First-principles data

| formula | case | method | remark | result |
|---|---|---|---|---|
| Sn-doped cubic SrTiO3 (Pm-3m) with 3.7% of the Ti sites substituted (6.2×10²⁰ cm⁻³) | periodic dopants in charge state q = 0, undoped lattice parameters from r2SCAN, w/o SOC | r2SCAN meta-GGA | not checked against measurements; forms that distort the whole host were lower | band velocity relative to the undoped band's (corrected for the array's band folding, conduction band, at the level that one electron per dopant would reach) 1.01; spectral weight kept by the unfolded band (conduction band, at the level that one electron per dopant would reach) 75 %; share of the band on Sn (conduction band, at the level that one electron per dopant would reach) 0.0 %; share of the band on the replaced atom before doping (conduction band, at the level that one electron per dopant would reach) 3.6 % |
| OH-terminated m-ZrO2(-111) (4.5 bridging OH nm⁻²) | C atom (bonded to H, 2 C and Hf; C-C 1.46 Å, C-Hf 2.42 Å) of intact adsorbed HfCp2Cl2, adsorbed at a surface density of 0.75 × 10¹⁴ per cm² | r²SCAN+rVV10 | partly dissociated, with a bond stretched by over 18%; at best metastable, as a reacted form is lower; a bond of the surface opens | bond length C-H 1.09 Å; height above the adsorbate-free surface's top heavy atom 1.5 Å |
| zinc-blende GaP | vacancy–Sc complex (v_Ga–Sc_Ga), at the energy minimum of the migration path | r2SCAN meta-GGA | a rival form or path lies close; not checked against measurements | lowest principal value of the elastic dipole (positive if it expands the crystal) (charge -3, Fermi level at the valence band top) -2.3 eV; middle principal value of the elastic dipole (positive if it expands the crystal) (charge -3, Fermi level at the valence band top) 0.3 eV; highest principal value of the elastic dipole (positive if it expands the crystal) (charge -3, Fermi level at the valence band top) 0.6 eV |
| HCOO* → CO2* + H* on Rh(100) | - | RPBE//rev-vdW-DF2 | - | activation barrier from the adsorbed reactant 0.87 eV |
| MeOH adsorbed on GaN(10-10), with one NH2 on each top Ga and one H on each top N | molecular adsorbate, areal density 1.01 nm⁻² | rev-vdW-DF2//r²SCAN+rVV10 | not checked against measurements | adsorption energy (negative if bound) -0.60 eV |
| amorphous In-Zn oxide (In:Zn = 2:1) | In atom (bonded to 5 O; 3.76 Å from the defect) at an O vacancy holding two H (charge +2; as one H on metal and a hydroxyl; the missing O was bonded to 4 In; nearest metals In at 1.9 Å, In at 2.4 Å, In at 2.5 Å, In at 2.9 Å and Zn at 3.5 Å) | r2SCAN meta-GGA | not checked against measurements; a learned potential made the glass; without the cell's charged background, about 0.2 eV higher per unit of positive charge; with the core hole its sign may differ | initial-state In 1s binding-energy shift (relative to its element's mean in the defect-free film) 0.35 eV; initial-state In 1s binding-energy shift (relative to the same atom without the defect) -0.01 eV |
| OH + bare WC(0001) (W-terminated) system | molecular adsorbate, areal density 1.14 nm⁻² | RPBE | the same calculation in r2SCAN+rVV10 missed its lab check; at best metastable, as a reacted form is lower in r2SCAN+rVV10 | adsorption energy (negative if bound) -4.09 eV |
| ZB GaAs | O–O complex (O_As–O_As), charge +2, C2v symmetry, local vibrational mode: the 6th highest of 6 | r2SCAN meta-GGA | may lie within the host's longitudinal optical band | share of the mode's kinetic energy (on one of the defect's two O) 0.23; share of the mode's kinetic energy (on the other of the defect's two O) 0.22; share of the mode's kinetic energy (on a Ga 1.99 Å from the defect's O) 0.11; share of the mode's kinetic energy (on a Ga 2.02 Å from the defect's O, the higher in share of 2 such) 0.06; share of the mode's kinetic energy (on a Ga 2.02 Å from the defect's O, the lower in share of 2 such) 0.06; share of the mode's kinetic energy (on a Ga 2.03 Å from the defect's O, the higher in share of 2 such) 0.06 |
| a-In-Zn-O (cation ratio In:Zn = 5:1) | Zn atom (bonded to 5 O; 3.78 Å from the defect) at an O vacancy (charge +2; the missing O was bonded to 2 In and 1 Zn; nearest metals Zn at 2.3 Å, In at 2.3 Å, In at 2.5 Å, Zn at 3.0 Å and Zn at 3.1 Å) | r2SCAN meta-GGA | not checked against measurements; a learned potential made the glass; without the cell's charged background, about 0.2 eV higher per unit of positive charge; with the core hole its sign may differ | initial-state Zn 1s binding-energy shift (relative to its element's mean in the defect-free film) -0.05 eV; initial-state Zn 1s binding-energy shift (relative to the same atom without the defect) 0.19 eV |
| reaction Si2H6* → SiH3SiH2* + H* on Ru/Si-terminated CsCl-type RuSi(110) with 6.2 CO per nm² preadsorbed | A = 0.97 nm² | rev-vdW-DF2 | this method missed its lab check on clean surfaces' barriers; the saddle has no imaginary mode on a rigid slab | reverse activation barrier from the separately adsorbed products 0.93 eV |
| single Ni atom adsorbed on Pt(100) | - | RPBE | the same calculation in r2SCAN+rVV10 missed its lab check on metal adatoms | adsorption energy from the free atom (negative if bound) -4.014 eV |
| Ge dangling bond (backed by three Si) with added F near the interface of SiO2 on relaxed Si0.75Ge0.25(001) | depth in Si0.75Ge0.25 = 0.6 Å, relative to interface 2 | HSE06 hybrid DFT | one site in one model; the site was built around H, so may be tight; a lower structure may be missing; not checked against measurements | binding energy (positive if bound) relative to a free F atom (charge 0 before and after) 4.74 eV; binding energy (positive if bound) relative to a free F atom (Fermi level at the VBM of Si0.75Ge0.25) 4.74 eV; binding energy (positive if bound) relative to a free F atom (Fermi level at mid-gap of Si0.75Ge0.25) 4.55 eV; binding energy (positive if bound) relative to a free F atom (Fermi level at the CBM of Si0.75Ge0.25) 4.04 eV |
| the gas-phase protolysis WO2ClI + HI → WO2I2 + HCl | - | PBE0-D3(BJ)//ωB97X-D3(BJ) | the same calculation in ωB97M-V missed its lab check on activation energies | activation enthalpy at 298 K (from separated reactants, singlet path) 47.3 kJ/mol |
| CH2CHCHC adsorbed on the Al/Cu-terminated (101) surface of θ-CuAl2 | - | rev-vdW-DF2 | the surface itself rearranges | net Bader charge on the adsorbate -2.61 e; work function change on adsorption (one adsorbate per 1.41 nm²) -0.22 eV; highest harmonic wavenumber of the adsorbate 3012 cm-1 |
| MgZnO2 (Pmc21) with Ce on 6.25% of the Mg sites (1.3×10²¹ cm⁻³) | ordered alloy, periodic array of neutral dopants, at the undoped r2SCAN lattice, no spin-orbit coupling | TASK on r²SCAN geometries | not checked against measurements | mean energy of the third-lowest majority-spin Ce f level in the conduction band (above the valence band edge) 5.14 eV; bottom of the third-lowest majority-spin Ce f level in the conduction band (above the valence band edge) 4.97 eV; top of the third-lowest majority-spin Ce f level in the conduction band (above the valence band edge) 5.30 eV; filling of the third-lowest majority-spin Ce f level in the conduction band 0.0 %; share on Ce of the third-lowest majority-spin Ce f level in the conduction band 91 % |
| bare monoclinic HfO2(-111) | surface O atom (bonded to 3 Hf, and to Zr of the adsorbate; 0.4 Å below the adsorbate-free surface's top heavy atom) beside intact adsorbed ZrCp(NMe2)3, coverage 0.76 per nm² | PBEsol ΔSCF on r²SCAN+rVV10 geometries | its lab check passed, but had no case like this | core-level O 1s binding energy (from the vacuum level of the adsorbate-free surface, calibrated to one measured line) 535.35 eV; core-level O 1s binding-energy shift (relative to the substrate's own line) -0.30 eV |